Simulation summary

formula & case & method & remark & A_iso(⁷⁵As) [MHz] & b(⁷⁵As) (anisotropic hf term, A∥ = a + 2b) [MHz] \\
\hline
GaAs & Ga-As pair (Ga_As–As_Ga), charge -1, spin 1/2, about C3v symmetry, nucleus: As with 4 Ga at 2.45 to 2.46 Å, 3.93 Å from the atom with the most spin, mean of 6 alike & hybrid DFT (HSE06) & this charge is never the stable one; the isotropic part lacks core polarization; in a test radical the isotropic part was over 25% off the all-electron value & 67.5 & 3.49 \\